Simulation summary

According to PBEsol, v_Fe (q = 0) (site 1 of 3) in rhombohedral ScHf2Fe9 (space group R-3m) (36-atom cell, from the pure elements) (remark: doubtful: it relaxed to a cell whose proportions differ from the given one's by over 8%) has a defect formation energy of 2.8 eV. According to PBEsol, B_i (q = 0) in cubic CoNi7 (space group Fm-3m) (32-atom cell, Ni-rich) has a defect formation energy of 0.2 eV. At the SevenNet-0 (machine-learned potential) level, v_Hg (q = 0) in rhombohedral ordered K0.5Na0.5HgBr3 (space group R-3) (40-atom cell, from the pure elements) shows a defect formation energy of 1.5 eV. At the PET-MAD-S 1.6 (machine-learned potential) level, v_Te (q = 0) (site 3 of 5) in monoclinic ordered InSbSe0.5Te2.5 (space group Cm) (30-atom cell, from the pure elements) (remark: doubtful: it includes the strain energy of another functional's geometry) shows a defect formation energy of 1.5 eV. At the MS1 level, Pd_Ta (q = 0) in rhombohedral Ta2PdC (space group R-3m) (28-atom cell, from the pure elements) (remark: doubtful: it includes the strain energy of another functional's geometry) shows a defect formation energy of 1.7 eV. At the PET-OMAD-S (machine-learned potential) level, v_S (q = 0) in rhombohedral AuAlS2 (space group R-3m) (64-atom cell, from the pure elements) shows a defect formation energy of 2.3 eV. According to HSE06, a neutral Ba-on-Mg antisite (14-fold site) in Ba3SrMg4 (space group P4/mmm) (32-atom cell, from the pure elements) (remark: doubtful: it includes the strain energy of another functional's geometry) has a defect formation energy of 0.7 eV. According to MACE-MPA-0 (machine-learned potential), v_Cu (q = 0) (4-fold site) in trigonal NaCu4S4 (space group P-3m1) (36-atom cell, from the pure elements) has a defect formation energy of 0.8 eV.